Computed values

When La6ON5 in C2/m is calculated with r2SCAN, the principal EFG component V_zz at the O site is 0.13 ×10²¹ V/m², the quadrupole asymmetry parameter for oxygen is 0.40, the magnitude of e²qQ/h at the O site is 0.082 MHz and the frequency of the uppermost O NQR line is 0.024 MHz.
We ran r2SCAN+rVV10 on monoclinic BP4S3Br3 in P21/m and found that its valence-band hole effective mass at an angle of 4° to the reciprocal axis c* is 1.6 m_0, its m_h* along b is 5.4 m_0 and its hole effective mass at 4 degrees from the crystallographic a direction is 6.4 m_0.